Calculations on a zinc atom occupying a gallium lattice site (8-fold site) in Au₈Ga₃Sn₂ (space group C2/m) (1 in every 6 substituted) with HSE yield a substitution energy E_sub of 0.0 eV.